With r2SCAN+rVV10, we obtain for CoIrW2 (#47) an E_f of -0.04 eV atom⁻¹.
With GGA-PBEsol, we obtain for Cs5HBr2F2 (#12) a volume of 34.5 Å³/atom.